DFT results

We ran MACE-MPA-0 (machine-learned potential) on a (110)-oriented surface of ordered Zr0.5Ti1.5VC3 (C2/m) (8.7 Å thick layer) and found that its surface energy is 2.5 J/m². When palladium gold tin antimonide (Pd3AuSn2Sb6) (R-3) is calculated with LAK, the electronic DOS in a window of about ±0.4 eV centered on the Fermi energy is 0.409 states/eV per atom. We ran r2SCAN on a neutral Ag-on-Al antisite (next to 2 Ag and 10 Al) in Ag5Al7 (P2/m) (24-atom cell) and found that its average outward breathing displacement of the defect's nearest neighbours is 0.013 Å and its maximum host-atom displacement is 0.066 Å. When neutral antisite magnesium on the indium sublattice in Mg2La3Pt2AuIn (Amm2) (vs. pure elements, 36 atoms/cell) is calculated with r2SCAN, the formation energy is 0.4 eV.